DFT results

Q: What does r2SCAN+U give for tetragonal Ba2Fe2O6Sr (I4/mmm, No. 139)?
A: The Ba root mean square displacement (1D RMSD) at 298 K is 0.076 angstrom, the Sr root mean square displacement (1D RMSD) at 298 K is 0.074 angstrom, the Fe root mean square displacement (1D RMSD) at 298 K is 0.068 angstrom and the O root mean square displacement (1D RMSD) at 298 K is 0.086 angstrom.

Task: estimate the r2SCAN result for orthorhombic BaCuS3Y (Cmcm, No. 63).
Answer: Ba root mean square displacement (1D RMSD) at 298 K 0.109 angstrom, Y root mean square displacement (1D RMSD) at 298 K 0.085 angstrom, Cu root mean square displacement (1D RMSD) at 298 K 0.115 angstrom and S root mean square displacement (1D RMSD) at 298 K 0.091 angstrom

Q: What does r2SCAN give for tetragonal In2MgRh4Y (P4/mmm, No. 123)?
A: The Y root mean square displacement (1D RMSD) at 298 K is 0.066 angstrom, the Mg root mean square displacement (1D RMSD) at 298 K is 0.083 angstrom, the Rh root mean square displacement (1D RMSD) at 298 K is 0.073 angstrom and the In root mean square displacement (1D RMSD) at 298 K is 0.070 angstrom.

Q: What does r2SCAN give for tetragonal AsNiRh (P4/nmm, No. 129)?
A: The Ni root mean square displacement (1D RMSD) at 298 K is 0.073 angstrom, the Rh root mean square displacement (1D RMSD) at 298 K is 0.076 angstrom and the As root mean square displacement (1D RMSD) at 298 K is 0.067 angstrom.